[HSE06] La on Si's site with added H near the interface of nitrided SiO2 on the polar faces of 4H-SiC, nitrided SiO2/4H-SiC interface 1 (Si face, (0001)), 2.9 Å into the 4H-SiC (remark: one site in one model; one charge is only metastable; not checked against measurements): defect level (-1/-2) above E_V of 4H-SiC = 3.18 eV